* Hf₅SiN₈ (I4̄): LDA mass density 9.934 g/cm³, average nearest-neighbor distance 1.919 angstrom, unit-cell parameter a 7.284 angstrom, c-axis length 6.506 angstrom, mean bond length between the Hf site and its 4 nearest neighbours 2.085 angstrom
* Ir₂Ni₆TaSi₃ (Pm): r²SCAN mass density 11.52 g/cm³, average nearest-neighbor distance 2.349 angstrom, unit-cell parameter a 5.203 angstrom, unit cell dimension b 3.746 angstrom, c-axis length 7.417 angstrom, lattice parameter β (conventional cell) 92.31 degrees